First-principles data

intermetallic Pt2Cu (Cmcm, #63) | r2SCAN+SOC | mean density of states in a window of roughly ±0.2 eV centred on E_F 0.820 states/eV per atom
intermetallic Cu2Sn3(0001) (R-3c, #167), 5.2 Å thin film | HISS | mean density of states in a window of roughly ±0.2 eV centred on E_F 0.322 states/eV per atom
GeNSc3(1 0 0) (P4/mbm, #127), 9.1 Å thin film | GGA-PBEsol | mean density of states in a window of roughly ±0.2 eV centred on E_F 0.967 states/eV per atom
titanium zinc oxide (Ti3Zn2O), (001) thin film, with a thickness of about 8 Å, orientation given in the ordered crystal's own axes | r2SCAN meta-GGA | mean density of states in a window of roughly ±0.2 eV centred on E_F 0.764 states/eV per atom